reaction Ir(EtCp)* + O* → Ir* + cyclo[C(CH2CH3)(O)CHCHCHCH]* on Ir(100); r2SCAN+rVV10//rev-vdW-DF2 (remark: this method puts whole depositions too far uphill); ΔE_rxn (species adsorbed separately): 0.69 eV
Si(100)-(2×1), with one F on each dimer atom, etch step F(g) → F (on its neighbour Si), with none of the surface's bonds parted (the first reaction of F• near the C-Si back bond of (*Si)2(*SiF)CF; C in place of the reacting Si atom), 1.18 nm² cell; r2SCAN+rVV10 (remark: not checked against measurements; a structure isn't fully relaxed; its electronic state is in doubt); reaction energy from the separated reactants to the product: -3.55 eV
SiCl2F2* → SiClF2* + Cl* on Si-terminated HfSi(210) (b < c < a); r2SCAN+rVV10//rev-vdW-DF2 (remark: not checked against measurements); ΔE_rxn (species adsorbed separately): -1.69 eV
clean ZnS(110) in the B3 (zinc-blende) structure, etch step *SH + *SH → *S + H2S(g) (H2S forming from SH and a neighbouring SH; once the site has reacted with 2 HBr), 1.22 nm² cell; HSE06-D3(BJ)//r2SCAN+rVV10 (remark: not checked against measurements; the initial surface may have a lower form); energy change of reaction through to fully separated products: 1.17 eV; E_rxn to the adsorbed product state: 0.11 eV
reaction Hf(NH2)CpCl3* → Hf(HCl)Cp(NH)Cl2* on Hf/N-terminated HfN(100); r2SCAN+rVV10//rev-vdW-DF2 (remark: this method puts whole depositions too far uphill; an adsorbate's ring lies on the surface, and has nearly left its metal); ΔE_rxn (species adsorbed separately): 1.70 eV
decomposition SiIN(CH3)2* → N(CH3)2* + SiI* on Si/Ti-terminated C54-structured TiSi2(131) (axes a < b < c); rev-vdW-DF2 (remark: not checked against measurements; a bond is so stretched that an adsorbate may be little more than its pieces); ΔE_rxn (species adsorbed separately): 0.21 eV
a-Si:H with 10 at.% H (H12Si108 model), reaction Si-Si + HCl → Si-Cl + H-Si of one molecule with one Si-Si bond, at one 2.43 Å bond picked for a low product, with the attacked Si bonded to 4 Si, and the leaving Si to 4 Si at angles of 62°, 91° and 119° to the bond; r2SCAN+rVV10 (remark: this method missed its lab check on reaction energies; a learned potential made the glass; some cells of the glass have a lower form; the molecule falls apart with no barrier); product-state energy with the free molecule plus empty glass as the zero of energy (negative = more stable): -1.74 eV
EtCp(ads) → cyclo[C(CHCH3)CHCHCHCH](ads) + H(ads) on Rh(100); RPBE//rev-vdW-DF2 (remark: not checked against measurements); ΔE_rxn (species adsorbed separately): -0.15 eV
Si3H8* → SiH3SiHSiH3* + H* on Co/Si-terminated CoSi(100) with 1.3 iPr-amd per nm², 1.56 nm² cell, iPr-amd: N,N'-diisopropylacetamidinate; RPBE//rev-vdW-DF2 (remark: not checked against measurements; an adsorbate has partly split; an adsorbed state may be short-lived; it may split as it lands); ΔE_rxn (species adsorbed separately): 0.21 eV
SiHN(CH3)2* → SiN(CH3)2* + H* on the Ni/Si-terminated NiSi(010) surface (lattice parameters b < a < c); RPBE//rev-vdW-DF2 (remark: not checked against measurements); ΔE_rxn (species adsorbed separately): 0.03 eV
CCHCHCHC* → CHCHC* + CHC* on aluminum-terminated D0₂₃-phase ZrAl3(110); r2SCAN+rVV10//rev-vdW-DF2 (remark: not checked against measurements); ΔE_rxn (species adsorbed separately): 0.37 eV
Ta(CH3O)(NH2)* isomerization to Ta(CH3OH)(NH)* on ε-TaN(10-11) (N termination); optB88-vdW//rev-vdW-DF2 (remark: this method puts whole depositions too far uphill); ΔE_rxn (species adsorbed separately): 1.13 eV
H-terminated Ge(111) (one H per surface Ge atom), etch step (*Ge)SiH(OH)2 → *GeH + Si(OH)2(g) (Si(OH)2 leaving), 1.25 nm² cell; r2SCAN+rVV10 (remark: this method missed its lab check on desorption); rxn energy (to sep. products): 1.94 eV; desorption energy of the gas-phase product: 0.23 eV
OH-terminated α-Al2O3(0001) with a bridging-OH coverage of 15.3 per nm², reaction O-H* + VCl4 → O-VCl3* + HCl (first ligand exchange), 1.37 nm² cell; rev-vdW-DF2//r2SCAN+rVV10 (remark: not checked against measurements); reaction energy from separated reactants to separated products, best site found: -1.24 eV
reaction Al(EtCp)(CH3)2* → Al(CH3)2* + (EtCp)* on Al/Ru-terminated RuAl(110); optB88-vdW//rev-vdW-DF2 (remark: this method puts whole depositions too far uphill; an adsorbate's ring lies on the surface, and has nearly left its metal); ΔE_rxn (species adsorbed separately): -0.29 eV
HCOOH* → COOH* + H* on Mo(110) already carrying 3.6 × 10¹⁴ PF3/cm², 1.12 nm² cell; rev-vdW-DF2 (remark: not checked against measurements); ΔE_rxn (species adsorbed separately): -0.45 eV